compound	space group	system	method	remark	result
magnesium carbodiimide	R-3m	Sc on the Mg site	r2SCAN with HSE06 band edges	further charges may be stable	emission width at 300 K (hole capture at charge -1) 0.93 eV
MgGeSb$_2$	I-42d	O on the Sb site, at the chemical potential limit most favorable to the defect	r2SCAN+rVV10 with HSE06 band edges	-	formation energy with Fermi level at valence band top (charge +1) 2.83 eV; formation energy with Fermi level at valence band top (charge 0) 2.97 eV; formation energy with Fermi level at valence band top (charge -1) 3.19 eV